Crystal, Space group, System, Functional, Result, experiment
ThTlInF₆, P6̄, -, HSE06, calculated smallest direct gap 3.445 eV, -
F, C2/m, at 1.5 GPa, DD-r2SCANH, calculated smallest direct gap 11.06 eV, -
beta-As₂Te₃, R3̄m, -, HSE06+D3(BJ), calculated smallest direct gap 0.276 eV, As2Te3 (C2/m): band gap 1.0 eV (298 K)
ZnBi₂ZrO₆, R3, -, r2SCAN+D3(BJ)-ATM, calculated smallest direct gap 3.672 eV, -
MoSeTe, R3m, -1.5% biaxial strain in the (0001) plane, LDA, calculated smallest direct gap 1.422 eV, -
Al2SnSe, I-42d, "+3% biaxial strain in the (110) plane, other dimensions held", GW (G₀W₀@HSE06), calculated smallest direct gap 1.547 eV, -
HfSi₂GeO₈, Cmm2, -, HLE17, calculated smallest direct gap 3.155 eV, -
Ca2Cu4Te3Se, Cm, -, HISS, calculated smallest direct gap 2.018 eV; hole mass (harmonic mean over directions) 0.295 m_e, -
Bi₂S₂Se, Immm, -, HSEsol, calculated smallest direct gap 1.356 eV, -
Ga₂AlIn₂N₅, R3m, -, HISS, calculated smallest direct gap 2.324 eV; hole mass (harmonic mean over directions) 0.602 m_e, -
BaMg₂SbBi, P3m1, -, WC, calculated smallest direct gap 0.878 eV, -
RbB2NbO6, R-3, -, N12, calculated smallest direct gap 2.317 eV, -
K₄H₃F, I4/mmm, at 3 GPa, HLE17, calculated smallest direct gap 5.420 eV, -
YIn2ScO6, P1, -, M08-HX, calculated smallest direct gap 7.109 eV, -
SrCu2SiSe4, I-42m, -, HISS, calculated smallest direct gap 2.345 eV; hole mass (harmonic mean over directions) 0.551 m_e, -
MgY₂F₈, C2/m, -, SCAN+rVV10, calculated smallest direct gap 8.047 eV, -